We ran DFT-PBE on CdZrCSe [P3m1] and found that its lattice constant a is 4.032 Å, its c-axis lattice parameter is 6.619 Å, its crystallographic density Dx is 5.249 g cm⁻³, its average distance from each atom to its closest neighbor is 2.233 Å and its shortest interatomic distance d_min is 1.959 Å. When a sheet of hexagonal GaTe [P63/mmc] (1 layer) is calculated with DFT (LDA), the electron affinity χ is 3.92 eV. We ran DFT-PBE on substitutional Ir on the Ru site in LaRu₂Cd₂B [P4/mmm] (1/8 substitution) (remark: doubtful: it includes the strain energy of another functional's geometry) and found that its substitution energy is -0.66 eV. We ran rev-vdW-DF2 on a sheet of Ge2Al2S5 [P-3m1] (1 layer) and found that its formation energy is -0.75 eV/atom. We ran PBE+D3(BJ) on a sheet of Ga3TeSe2 [Cm] (2 layers) and found that its average distance from each atom to its closest neighbor is 2.496 Å, its thickness between the outermost atoms is 13.34 Å and its average layer-to-layer distance is 8.125 Å. We ran DFT-PBEsol on a neutral Li interstitial in tetragonal SrTiO₃ (40-atom cell, μi = μi(pure element)) and found that its formation energy is 0.84 eV. When the (010) surface of MgCdZn2S4 [Cm] (9.8 Å film) is calculated with DFT (LDA) (remark: doubtful: it includes the strain energy of another functional's geometry), the surface formation energy is 0.63 J m⁻². We ran vdW-DF-cx on In3GaP3As [Pm] and found that its excess enthalpy over a mechanical mixture of Amm2 In₄P₃As and Amm2 Ga₄P₃As is 20.38 meV/atom. When the (100) surface of Mn2Sb [P4/nmm] (3.9 Å film) is calculated with DFT-PBEsol (remark: not the ground state), the magnetic moment per atom is 2.25 μ_B/atom. We ran WC on a sheet of CdTeMoO6 [P-421m] (2 layers) and found that its VBM depth below vacuum is 7.90 eV. We ran DFT (LDA) on NaIn(001) [Fd3̄m] (7.4 Å thin film) and found that its density of states N(E) averaged over approximately EF ± 0.2 eV is 0.656 states/eV per atom. We ran rev-vdW-DF2 on a neutral Sn-on-Pd antisite (next to 3 Ag, 3 Pd and 5 Sn) in Pd2AgSn2 [P3m1] (30-atom cell, from the pure elements) (remark: doubtful: it includes the strain energy of another functional's geometry) and found that its formation energy is 3.09 eV. We ran PET-OMAD-S (machine-learned potential) on PtPd₂Bi₃(112̄0) [R3̄c] (7.4 Å thin film) and found that its surface formation energy is 0.67 J m⁻². When PdNiSi₂(010) [Pmc2₁] (11.7 Å thin film) is calculated with PET-MAD-S 1.6 (machine-learned potential), the surface formation energy is 1.86 J m⁻². When HfMoN₂ [P6̄] is calculated with MACE-MPA-0 (machine-learned potential), the bulk modulus K is 249 GPa. We ran PBE+D3(BJ) on ordered Sn₀.₅Ge₀.₅S₀.₅Se₁.₅ [Pm] and found that its lattice constant a is 6.366 Å, its lattice constant b is 3.689 Å and its c-axis lattice parameter is 11.81 Å.